Simulation summary

r2SCAN+rVV10//rev-vdW-DF2 gives H atom transfer from adsorbed SiHI2 to the Si-terminated NiSi2(111) surface, leaving SiI2* (remark: the same calculation in rev-vdW-DF2 missed its lab check; a reactant or product has no intact minimum) a forward barrier E_a,fwd, referenced to the adsorbed reactant of 0.79 eV.